Computed values

Calculations on monoclinic SrAg3In6 (P21/m) with r2SCAN meta-GGA yield a volume per atom of 24.0 A^3/atom.
Calculations on monoclinic Ni2UO2(PO4)2 (C2/m) with r²SCAN+U yield a volume per atom of 12.5 A^3/atom.
With r2SCAN meta-GGA, we obtain for Sc3Zr2Ag (P4/mmm) a volume per atom of 22.5 A^3/atom.
With r²SCAN+rVV10, we obtain for RaHfAs2 (R-3m) a volume per atom of 27.4 A^3/atom.
With r2SCAN meta-GGA, we obtain for Hf2RhPd (C2/m) a volume per atom of 18.1 A^3/atom.
With r²SCAN+rVV10, we obtain for tetragonal CuIn4AlSe8 (P-42m) a volume per atom of 26.8 A^3/atom.
With r2SCAN meta-GGA, we obtain for monoclinic Sc3PtSn3 (C2/m) a volume per atom of 22.2 A^3/atom.
Calculations on MnPd14Sb (P4/mmm) with r2SCAN meta-GGA yield a volume per atom of 15.2 A^3/atom.
With r2SCAN meta-GGA, we obtain for hexagonal Nb4C2BiAs (P-6m2) a volume per atom of 15.5 A^3/atom.
With r2SCAN meta-GGA, we obtain for Ca2Au4ZnSn3 (P-4m2) a volume per atom of 23.0 A^3/atom.
With r²SCAN+U, we obtain for monoclinic ZnNiAs2O7 (P21/c) a volume per atom of 12.1 A^3/atom.
Calculations on orthorhombic Gd2Co3Ga9 (Cmcm) with r2SCAN meta-GGA yield a volume per atom of 15.6 A^3/atom.